At the LDA level, the point defect Fe_Ge (site 1 of 2) in GeS2 (germanium disulfide) [Fdd2, no. 43] (1 in 12) (remark: doubtful: it includes the strain energy of another functional's geometry) shows a substitutional energy of 1.86 eV.